IM2 along the aqueous-phase pathway for Si–N bond breaking by the OH⁻ anion in the SiF3-NH2 cluster model of silicon nitride, 3 further explicit waters, etchant at 1 mol/L, associative path; at this point: adduct by B3LYP-D4/C-PCM -> distance between the central Si and the leaving N 1.734 Å, d(Si–O) of the new bond 1.683 Å, angle between the newly bound group and the leaving group at the reaction center 123 degrees
third transition state in the aqueous cleavage of the Si-N bond of SiF3-NH2 (a cluster model of silicon nitride) by water, 3 further explicit waters, in pure water, associative path; at this point: 2 H transfers by B3LYP-D4/C-PCM -> distance between the central Si and the leaving N 1.752 Å, magnitude of the imaginary vibrational frequency 574 cm^-1
second transition state in the aqueous cleavage of the Si-N bond of SiH(NH2)2-NHSiH3 (a cluster model of hydrogen-rich nitride or polysilazane) by F⁻, 3 further explicit waters, etchant at 1 mol/L, associative path; at this point: H transfer by B3LYP-D4/C-PCM -> distance between the central Si and the leaving N 1.967 Å, magnitude of the imaginary vibrational frequency 1045 cm^-1
first intermediate in the aqueous cleavage of the Si-N bond of Si(OH)2-NH in the ring Si(OH)2NH(SiH2NH)2 (a cluster model of silicon nitride) by water (helped by H3PO4), 3 further explicit waters, etchant at 1 mol/L, associative path; at this point: adduct by B3LYP-D4/C-PCM -> distance between the central Si and the leaving N 1.729 Å
the first transition state in the aqueous cleavage of the Si-N bond of SiF3-N(SiH3)2 (a cluster model of silicon nitride) by two HF, 3 further explicit waters, etchant at 1 mol/L, its parts already together, associative path; at this point: Si-F forms and 2 H transfers by B3LYP-D4/C-PCM -> distance between the central Si and the leaving N 1.685 Å, magnitude of the imaginary vibrational frequency 89 cm^-1, bond-forming Si–F distance 2.474 Å, ∠(incoming group···central atom–leaving group) 80 degrees
the gas-phase reaction Si(CH3)2(N(CH3)2)2 + Si(OH)2(OSiH3)2 → Si(CH3)2(N(CH3)2)(OSi(OH)(OSiH3)2) + HN(CH3)2, second reactant: a molecular model of a geminal silanol; surface modeled: silica by ωB97X-D3(BJ) -> Si–N interatomic distance for the bond that reacts in the first reactant 1.73 Å, BO_Mayer(Si–N) of the reacting bond in reactant 1 1.09, Si partial charge in the first reactant (Hirshfeld scheme) 0.43 e, bond distance d(H–O) (reactant 2, reacting bond) 0.96 Å, Mayer bond order of the reacting H-O bond in the second reactant 0.93
first intermediate in the aqueous cleavage of the Si-N bond of Si(NHSiH3)3-NH2 (a cluster model of silicon nitride) by OH⁻ with N(CH3)4⁺, 3 further explicit waters, etchant at 1 mol/L, its parts already together, associative path; at this point: adduct by B3LYP-D4/C-PCM -> distance between the central Si and the leaving N 1.784 Å, d(Si–O) of the new bond 1.862 Å, angle between the newly bound group and the leaving group at the reaction center 89 degrees
fourth intermediate in the aqueous cleavage of the Si-N bond of SiF3-N(SiH3)2 (a cluster model of silicon nitride) by HF with acetic acid, 3 further explicit waters, etchant at 1 mol/L, its parts already together, associative path; at this point: adduct by B3LYP-D4/C-PCM -> distance between the central Si and the leaving N 2.022 Å, d(Si–O) of the new bond 1.756 Å, angle between the newly bound group and the leaving group at the reaction center 88 degrees